First-principles data

Formula, Space group, System, Method, Remark, Result
stibnite Sb2S3, Pnma, "B on Sb's site, on the 4c site with 6 S neighbours at a mean 2.84 Å", r2SCAN+rVV10 with HSE06 band edges, a further charge may be stable, upper limit of the stable charge-state range 0.00 e
tetragonal PbTiO3, P4mm, Pb-site Li, DFT-HSE06, not checked against measurements, upper limit of the stable charge-state range 0.00 e; lower limit of the stable charge states -1 e
Mg3CdTe4, P-43m, "Mg-site Ni, atomically ordered alloy", DFT-HSE06, this method missed its lab check, upper limit of the stable charge-state range 0.00 e; lower limit of the stable charge states -1 e
rhombohedral Bi2Te3, R-3m, Au in an interstitial position, DFT-HSE06, a lower state may be missing; a charge may not be stable; a further charge may be stable; this method missed its lab check, upper limit of the stable charge-state range 3 e
MgZnO2, Pmc21, "B in an interstitial position, atomically ordered alloy", r2SCAN with HSE06 band edges, a lower state may be missing, upper limit of the stable charge-state range 3 e; lower limit of the stable charge states 0.00 e
GaAlSb2, P-4m2, "Sb-site Si, atomically ordered alloy", r2SCAN+rVV10 with HSE06 band edges, this method missed its lab check, upper limit of the stable charge-state range 0.00 e; lower limit of the stable charge states -1 e
orthorhombic YF3, Pnma, Y-site C, r2SCAN with HSE06 band edges, this method missed its lab check, upper limit of the stable charge-state range 1 e; lower limit of the stable charge states -5 e
BiSbTe3, P2/m, "C in an interstitial position, atomically ordered alloy", DD-RSH-CAM, a lower state may be missing; a further charge may be stable; this method missed its lab check, upper limit of the stable charge-state range 0.00 e; lower limit of the stable charge states -2 e
ZrSiO4, I41/amd, "vanadium (V, which isn't a vacancy) on Si's site", r2SCAN with HSE06 band edges, a further charge may be stable; this method missed its lab check, upper limit of the stable charge-state range 1 e
zinc-blende CdTe, -, Cl in an interstitial position, DD-RSH-CAM, a lower state may be missing; this method missed its lab check, upper limit of the stable charge-state range 1 e; lower limit of the stable charge states -1 e
Zn4SeS3, P-43m, "Ru on Zn's site, an ordered alloy", DD-RSH-CAM, -, upper limit of the stable charge-state range 2 e; lower limit of the stable charge states -1 e
MgAl2O4 spinel, Fd-3m, Mg-site Sr, r2SCAN with HSE06 band edges, a further charge may be stable, upper limit of the stable charge-state range 1 e; lower limit of the stable charge states 0.00 e
ferroelectric LiNbO3, R3c, Li-site Gd, DD-RSH-CAM, a further charge may be stable, upper limit of the stable charge-state range 2 e; lower limit of the stable charge states 0.00 e
cubic BAs, F-43m, I on As's site, DD-RSH-CAM, -, upper limit of the stable charge-state range 2 e; lower limit of the stable charge states 0.00 e
Ge4SeS3, P-1, "S-site N, ordered compound, not a random alloy, Wyckoff site 2i, 3 × Ge at d_avg = 2.44 Å", DFT-HSE06, a lower state may be missing; a further charge may be stable; not checked against measurements, upper limit of the stable charge-state range 0.00 e; lower limit of the stable charge states -1 e
InAl3P4, P-43m, "interstitial Mn, an ordered alloy", DFT-HSE06, a lower state may be missing; this method missed its lab check, upper limit of the stable charge-state range 2 e; lower limit of the stable charge states 0.00 e